DFT results

wurtzite GaN [P63mc], Fe on Ga's site next to In on Ga's site, charge +1, spin 2, about Cs symmetry
functional: PBEsol on HSE06 geometries
total spin population on the Fe atoms: 3.23 electrons
total spin population on the Ga atoms: 0.16 electrons
total spin population on the In atoms: 0.01 electrons
total spin population on the N atoms: 0.60 electrons

Ga2O3 glass, one Ar atom
functional: rev-vdW-DF2 on r2SCAN+rVV10 geometries
remark: not checked against measurements; a learned potential made the glass; in some cells a lower path may be missing, or the top is approximate, as no saddle converged, or one of the path's saddles is unconfirmed, so the barrier may be too low, or what the saddle joins is unconfirmed
median permeation barrier over 5 cells (highest point on the lowest-barrier path through the glass, relative to the free gas): 4.16 eV
5-cell median of the bottleneck energy on the easiest diffusion path through the glass, relative to the most stable site: 3.34 eV

solid Ba(C11H21N2)2 (C11H21N2 has SMILES CC(=CC(C)=NC(C)C)[N-]C(C)C), hypothetical C2/c molecular crystal with 2 formula units in the primitive cell, packing taken from the Sr analog
functional: r2SCAN+rVV10//rev-vdW-DF2
remark: the same calculation in rev-vdW-DF2 missed its lab check on differences between like compounds; melting and decomposition are ignored; a very soft mode may overstate the entropy and pressure
log10(p_vap/Pa) at 25 °C: -6.8
log10(p_vap/Pa) at 125 °C: -0.1
log10(p_vap/Pa) at 175 °C: 2.1
log10(p_vap/Pa) at 225 °C: 3.8
equilibrium sublimation temperature at p = 1 Torr: 449 K

a-In–Ga–Zn–O with cation ratio In:Ga:Zn = 5:1:3, nearest metal to an H on metal at an O vacancy holding one H (charge +1)
functional: LAK ΔSCF on r2SCAN geometries
remark: not checked against measurements; a learned potential made the glass
1σ spread of the Ga 2p core-level binding-energy shift over 5 sites where that atom is Ga: 0.24 eV

theta-Al2O3 [C2/m, no. 12], Va_Al–N_O center, charge -1, spin 1/2, on the Al site with 4 O at a mean 1.77 Å and the O site with 3 Al at a mean 1.79 Å, about C1 symmetry, nucleus: O with 4 Al at 1.90 to 1.95 Å, 2.59 Å from the atom with the most spin
functional: DFT-HSE06
remark: this charge is never the stable one
smallest-magnitude principal value of the ¹⁷O hyperfine tensor: -5.62 MHz
¹⁷O A-tensor eigenvalue of intermediate magnitude: -5.67 MHz
largest-magnitude principal value of the ¹⁷O hyperfine tensor: -15.8 MHz
core-polarization contribution to the ¹⁷O isotropic hyperfine coupling constant: 2.34 MHz

the first transition state in the aqueous cleavage of the Ti-O bond of Ti(OSiH3)2(OH)-OSiH3 (a cluster model of a silicate of Ti) by H3PO4, 3 further explicit waters, etchant at 1 mol/L, a path on which the metal first binds the new group; at this point: Ti-O forms
functional: B3LYP-D4/C-PCM
Ti–O(leaving group) distance: 1.861 Å
abs(ν_imag): 61 cm⁻¹
internuclear distance of the nascent Ti–O bond: 3.040 Å
angle between the forming bond and the leaving-group bond: 81 degrees

amorphous InGaZnO4 with 6.9 × 10¹⁴ OH groups/cm², reaction O-H* + SiHCl3 → O-SiHCl2* + HCl (first ligand exchange), periodic cell with a 1.16 nm² cross section
functional: r2SCAN+rVV10
remark: this method missed its lab check on barriers; a higher saddle may lie on the way; one patch of a glass that a learned potential made
ΔE‡ relative to separated reactants: -0.33 eV
reverse energy barrier from the product state before desorption: 0.84 eV

isolated W adatom on Ti(0001) under 3% biaxial tensile strain
functional: transition-state theory on r2SCAN+rVV10
remark: not checked against measurements; functionals disagree on its spin; the prefactor is assumed, and may be tenfold off; only a scale, as the barrier is under 3 kT
hopping rate per path in the easiest direction at 250 °C: 6.4e+11 s⁻¹
hopping rate per path in the easiest direction at 400 °C: 1.5e+12 s⁻¹